DFT results

When monoclinic LuInF4 (lutetium indium fluoride) (P21/m) is calculated with the learned potential PET-MAD, at its own relaxed structure and not DFT's, the MLFF-relaxed volume is 17.80 Å³/atom, the formation energy from geometry optimization with a machine learning interatomic potential alone is -3.506 eV atom⁻¹ and the energy above hull after MLIP-only relaxation is 61 meV/atom.
When SnCl2 (P21/c) is calculated with a learned potential, which relaxed it where DFT didn't, the MLFF-relaxed volume is 25.63 Å³/atom, the formation energy from geometry optimization with a machine learning interatomic potential alone is -1.166 eV atom⁻¹ and the energy above hull after MLIP-only relaxation is -216 meV/atom.
We ran a learned potential, which relaxed it where DFT didn't on monoclinic YO3H3 (Pc) and found that its MLFF-relaxed volume is 10.33 Å³/atom, its formation energy from geometry optimization with a machine learning interatomic potential alone is -2.143 eV atom⁻¹ and its energy above hull after MLIP-only relaxation is 50 meV/atom.
We ran a learned potential, which relaxed it where DFT didn't on ZrMnAs (P4/nmm) and found that its MLFF-relaxed volume is 16.00 Å³/atom, its formation energy from geometry optimization with a machine learning interatomic potential alone is -0.858 eV atom⁻¹ and its energy above hull after MLIP-only relaxation is 9 meV/atom.
We ran a learned potential, which relaxed it where DFT didn't on orthorhombic K2LaCuSb2 (potassium lanthanum copper antimonide) (Ibam) and found that its MLFF-relaxed volume is 34.02 Å³/atom, its formation energy from geometry optimization with a machine learning interatomic potential alone is -0.532 eV atom⁻¹ and its energy above hull after MLIP-only relaxation is 223 meV/atom.
When NaCaV2O6 (C2/m) is calculated with the learned potential PET-OMATPES, at its own relaxed structure and not DFT's, the MLFF-relaxed volume is 13.41 Å³/atom, the formation energy from geometry optimization with a machine learning interatomic potential alone is -2.705 eV atom⁻¹ and the energy above hull after MLIP-only relaxation is 39 meV/atom.
When orthorhombic Ir2SnB2 (iridium tin boride) (Fddd) is calculated with the learned potential PET-MAD, at its own relaxed structure and not DFT's, the MLFF-relaxed volume is 14.52 Å³/atom, the formation energy from geometry optimization with a machine learning interatomic potential alone is -0.135 eV atom⁻¹ and the energy above hull after MLIP-only relaxation is 133 meV/atom.
We ran a learned potential, which relaxed it where DFT didn't on triclinic Ba3Pb3V4O16 (barium lead vanadium oxide) (P1) and found that its MLFF-relaxed volume is 15.16 Å³/atom, its formation energy from geometry optimization with a machine learning interatomic potential alone is -2.496 eV atom⁻¹ and its energy above hull after MLIP-only relaxation is 17 meV/atom.